crystal & space group & case & functional & remark & result \\
\hline
TiCu2Al4 intermetallic & R3m, No. 160 & (11-20) facet, 4.2 Å slab & SG4 & - & density of states within about 0.2 eV of the Fermi energy 0.682 states/eV per atom \\
AgSn intermetallic & I4/m, No. 87 & (100) facet, 5.3 Å slab & r2SCAN meta-GGA & doubtful & density of states within about 0.2 eV of the Fermi energy 0.446 states/eV per atom \\
Au3Ag5 intermetallic & I-4m2, No. 119 & (100) facet, 6.1 Å slab & HSE06 hybrid DFT & - & density of states within about 0.2 eV of the Fermi energy 0.299 states/eV per atom \\
PdAg3 intermetallic & P63/mmc, No. 194 & - & optB86b-vdW & - & density of states within about 0.2 eV of the Fermi energy 0.295 states/eV per atom \\
TaCo intermetallic & Cmcm, No. 63 & (010) facet, 12.4 Å slab & r²SCAN+rVV10 & - & density of states within about 0.2 eV of the Fermi energy 1.035 states/eV per atom \\
IrNiCu2 intermetallic & P4mm, No. 99 & (110) facet, 3.7 Å slab & r²SCAN+rVV10 & - & density of states within about 0.2 eV of the Fermi energy 0.754 states/eV per atom; near-E_F spin polarization -34.21 %; maximum spin magnetic moment on a single atom 0.992 Bohr magnetons \\
Zr2Rh2Au intermetallic & P4/mbm, No. 127 & (100) facet, 3.7 Å slab & HISS & - & density of states within about 0.2 eV of the Fermi energy 0.799 states/eV per atom \\
ScAu intermetallic & - & (110) film, t ≈ 14 Å, outermost Sc atoms replaced with Li & r2SCAN meta-GGA & - & density of states within about 0.2 eV of the Fermi energy 0.564 states/eV per atom \\
Y6Ru5Ag & Immm & (001) surface, 7.2 Å film & DFT (PBEsol) & - & density of states within about 0.2 eV of the Fermi energy 1.196 states/eV per atom \\
Sc3FeGa3Sn2 & P-62m & (10-10) surface, 18.0 Å film & HSE06 hybrid DFT & - & density of states within about 0.2 eV of the Fermi energy 0.255 states/eV per atom \\
Nb5Ir4Rh intermetallic & P4/mmm, No. 123 & (101) facet, 11.2 Å slab & optB88-vdW & - & density of states within about 0.2 eV of the Fermi energy 0.811 states/eV per atom \\
Fe3Co2Ni intermetallic & P4mm, No. 99 & (110) facet, 5.2 Å slab & HSE06 hybrid DFT & - & density of states within about 0.2 eV of the Fermi energy 0.217 states/eV per atom; near-E_F spin polarization 17.16 %; maximum spin magnetic moment on a single atom 3.325 Bohr magnetons \\
VMo2B2 (vanadium molybdenum boride) & P4/mbm, No. 127 & - & DFT (PBEsol) & - & density of states within about 0.2 eV of the Fermi energy 0.515 states/eV per atom; Hill-averaged shear modulus G_H 205.8 GPa; VRH-averaged elastic modulus E 505.8 GPa; C11 589.4 GPa; C12 155.5 GPa; C13 186.0 GPa \\
TaW3Mo8 intermetallic & Immm, No. 71 & (001) facet, 14.2 Å slab & WC & - & density of states within about 0.2 eV of the Fermi energy 0.747 states/eV per atom \\
Ta4Mo3 intermetallic & R-3m, No. 166 & - & HSE03 & - & density of states within about 0.2 eV of the Fermi energy 0.649 states/eV per atom \\
SrZnGa2 intermetallic & Cmcm, No. 63 & (110) facet, 8.5 Å slab & BEEF-vdW & - & density of states within about 0.2 eV of the Fermi energy 0.387 states/eV per atom \\
Hf2CoGe2 & P4/mbm & (100) surface, 6.2 Å film & r²SCAN+rVV10 & - & density of states within about 0.2 eV of the Fermi energy 1.017 states/eV per atom \\
Hf2NiZnN & P4/nmm & (100) surface, 6.8 Å film & r2SCAN meta-GGA & - & density of states within about 0.2 eV of the Fermi energy 0.564 states/eV per atom \\
FeCoNi intermetallic & - & (001) film, ca. 11 Å thick, in the ordered crystal's own setting, outermost Fe sites occupied by Mn & HSE06 hybrid DFT & - & density of states within about 0.2 eV of the Fermi energy 0.307 states/eV per atom; maximum spin magnetic moment on a single atom 4.173 Bohr magnetons \\
MgScRhPd intermetallic & - & (110) film, t ≈ 11 Å, outermost Mg atoms replaced with Li & r2SCAN meta-GGA & - & density of states within about 0.2 eV of the Fermi energy 0.424 states/eV per atom \\
Nb2V2CN3 & P3m1, No. 156 & (11-20) facet, 4.3 Å slab & HSE06 hybrid DFT & doubtful: the cells may be in different spin or electronic states, so their differences needn't come from the stated change & density of states within about 0.2 eV of the Fermi energy 0.434 states/eV per atom \\
tetragonal YC2 & I4/mmm & (001) surface, 12.3 Å film & r2SCAN meta-GGA & - & density of states within about 0.2 eV of the Fermi energy 0.274 states/eV per atom \\
Ni3Sb2As2 & P21/c, No. 14 & (010) facet, 9.5 Å slab & BLYP & - & density of states within about 0.2 eV of the Fermi energy 0.583 states/eV per atom \\
MgNi4P2 (magnesium nickel phosphide) & R-3m, No. 166 & - & r²SCAN+rVV10 & - & density of states within about 0.2 eV of the Fermi energy 0.533 states/eV per atom \\
Pt4ZnAl3 & I4/mmm & (100) surface, 4.0 Å film & r2SCAN meta-GGA & doubtful & density of states within about 0.2 eV of the Fermi energy 0.449 states/eV per atom \\
CoPt4Ni4 intermetallic & I4/mmm, No. 139 & (100) facet, 7.9 Å slab & r2SCAN meta-GGA & - & density of states within about 0.2 eV of the Fermi energy 0.791 states/eV per atom; near-E_F spin polarization -62.32 %; maximum spin magnetic moment on a single atom 2.201 Bohr magnetons \\
Ti6ZnAs2 (titanium zinc arsenide) & P-62m, No. 189 & (10-10) facet, 17.8 Å slab & HSE06 hybrid DFT & - & density of states within about 0.2 eV of the Fermi energy 0.594 states/eV per atom \\
MgZrPd2 intermetallic & P4/mmm, No. 123 & (110) facet, 9.1 Å slab & mBEEF & - & density of states within about 0.2 eV of the Fermi energy 0.564 states/eV per atom \\
NiTi intermetallic & Pnma, No. 62 & (010) facet, 8.1 Å slab & mBEEF & - & density of states within about 0.2 eV of the Fermi energy 1.050 states/eV per atom \\
TiV4Pt5 intermetallic & P4/mmm, No. 123 & - & r²SCAN+D3(BJ) & - & density of states within about 0.2 eV of the Fermi energy 0.702 states/eV per atom \\
Mg4Sn3 intermetallic & Immm, No. 71 & (100) facet, 8.1 Å slab & DFT (PBEsol) & - & density of states within about 0.2 eV of the Fermi energy 0.506 states/eV per atom \\
NbVMn2 & - & (110) film, about 10 Å thick, with Re for the outermost Mn & r2SCAN meta-GGA & - & density of states within about 0.2 eV of the Fermi energy 0.702 states/eV per atom \\